Calculated properties

According to rev-vdW-DF2, the reaction Hf(CH3)2Cp2* → Hf(CH2)(CH3)Cp2* + H* on Si-terminated HfSi(210) (axes b < c < a) has a C-H distance in the transition state (breaking bond) of 1.70 Å, a magnitude of the transition state's imaginary frequency (rigid slab) of 1055 cm-1, a net Bader charge on the adsorbate in the transition state of -0.60 e and a zero-point correction to the forward barrier of -0.17 eV.
At the transition-state theory on rev-vdW-DF2//r2SCAN+rVV10 level, the reaction O-H* + SnMe(NMe2)3 → O-Sn(NMe2)3* + CH4 (first ligand exchange) on rutile SnO2(110), hydroxylated with 4.7 terminal OH/nm² and 4.7 bridging OH/nm² (1.29 nm² supercell) (remark: r2SCAN+rVV10 missed its lab check on barriers; a barrierless path may exist; a lower path may exist; charge probably enters the slab's conduction band, so it's sensitive to the k-mesh and method; sensitive to the slab's thickness) shows a log10 of the rate constant of crossing the barrier in s⁻¹ (from the adsorbed state, 100 °C) of -5.1, a log10 of the rate constant of crossing the barrier in s⁻¹ (from the adsorbed state, 200 °C) of -1.4, a log10 of the rate constant of crossing the barrier in s⁻¹ (from the adsorbed state, 300 °C) of 1.0 and a log10 of the rate constant of crossing the barrier in s⁻¹ (from the adsorbed state, 400 °C) of 2.7.